Calculated properties

o-hafnium oxide (space group #29), Mg–vacancy complex (Mg<sub>Hf</sub>–Vac<sub>O</sub>), charge +1, spin 1/2, on the O site with 3 Hf at a mean 2.10 Å, about C1 symmetry, nucleus: Hf with 7 O at 2.09 to 2.21 Å, 2.14 Å from the atom with the most spin by DD-PBE0 on HSE06 geometries (remark: this charge is never the stable one; the electron may be partly the host's own; the isotropic part lacks core polarization) -> ¹⁷⁷Hf isotropic hyperfine parameter a<sub>iso</sub> -20.2 MHz, axial part (A∥ − A<sub>iso</sub>)/2 of the ¹⁷⁷Hf hyperfine tensor -0.79 MHz